Calculated properties

According to r2SCAN meta-GGA, monoclinic Ga$_{2}$SiO$_{5}$ (space group P2$_{1}$/m, monoclinic) (remark: without LO-TO splitting) has a highest zone-center phonon frequency of 1141 cm⁻¹.
According to r2SCAN+rVV10, chalcopyrite CuGaS2 (space group I-42d) has a net magnetic moment of 0.00 μB per atom.
At the HSE06 hybrid DFT level, cubic Li$_{2}$MgGe (space group F$\bar{4}$3m, cubic) shows a volume of 16.4 Å³ per atom.
At the HSE06 hybrid DFT level, CaC2O2N2 (space group R3c) shows a net magnetic moment of 0.00 μB per atom.
At the r2SCAN+rVV10 level, PbMgF6 (space group R-3) shows a formation energy of -2.79 eV per atom.
According to vdW-DF3-opt2, rhombohedral Th$_{2}$CTe (space group R$\bar{3}$m, rhombohedral) has a density of 10.23 g/cm³, an energy above competing phases of -96 meV/atom and a states at Fermi level of 0.23 per eV per atom.
According to r2SCAN meta-GGA, hexagonal Zr$_{6}$RuBi$_{2}$ (space group P$\bar{6}$2m, hexagonal) has a volume of 22.6 Å³ per atom.
According to r2SCAN meta-GGA, tetragonal CaYPd$_{4}$Au$_{2}$ (space group I4/mmm, tetragonal) has a net magnetic moment of 0.00 μB per atom.
At the r2SCAN+rVV10 level, trigonal Lu$_{3}$As$_{2}$Te (space group P$\bar{3}$m1, trigonal) shows a formation energy of -1.65 eV per atom.
At the r2SCAN meta-GGA level, rhombohedral Sc$_{2}$AsS (space group R$\bar{3}$m, rhombohedral) shows a phonon-limited resistivity at 300 K along the best direction in r2SCAN of 17.45 μΩ cm, a ratio of the highest to the lowest resistivity by direction in r2SCAN of 1.11, a phonon-limited resistivity at 77 K by Ziman's formula in r2SCAN of 1.97 μΩ cm, a rise of the phonon-limited resistivity with temperature at 300 K in r2SCAN of 0.384 % per K, a Drude lifetime of the electrons at 300 K in r2SCAN of 10.8 fs and a plasma energy in r2SCAN of 4.93 eV.
At the r2SCAN meta-GGA level, monoclinic Li$_{6}$NiZn$_{2}$Si$_{3}$ (space group Cc, monoclinic) shows a ratio of the second-greatest to the greatest of the three principal plasma energies of 0.96.
At the r2SCAN meta-GGA level, orthorhombic ThIrC$_{2}$ (space group Amm2, orthorhombic) shows a volume of 14.8 Å³ per atom.
At the r2SCAN+rVV10 level, NaZn2InTe4 (space group I-42m) shows a formation energy of -0.57 eV per atom.
According to anisotropic Eliashberg theory in PBEsol, hcp TcH has a superconducting temperature by anisotropic Eliashberg theory of 0.4 K.
According to r2SCAN meta-GGA, cubic CaNiBi (space group F$\bar{4}$3m, cubic) has a net magnetic moment of 0.00 μB per atom.
According to r2SCAN+D4, orthorhombic BiCdO$_{2}$I (space group Cmcm, orthorhombic) has a lowest optical vibration at Γ of -28 cm⁻¹ and a highest vibration at Γ, with the longitudinal shift of 574 cm⁻¹.